| Compound | Space group | Method | Result |
|---|---|---|---|
| cubic HfMnCuRh | F-43m | PET-OMat-S (machine-learned potential) | lowest zone-center optical phonon frequency (negative if imaginary) 114.0 cm^-1 |
| tetragonal MgAu2SnTe4 | I-4 | PBEsol | theoretical density 6.741 g cm⁻³; mean nearest-neighbour distance 2.730 Å; a-axis lattice constant 6.358 Å; lattice constant c 12.77 Å; average distance from the Au site to its 4 nearest neighbors 2.710 Å |
| Cs5AuS2Se | P4/mmm | LDA | electron effective mass 0.43 m_e |
| rhombohedral ordered Cs0.5K1.5Pb2O3 | R3 | PBEsol | volume per atom 22.7 Å³ per atom |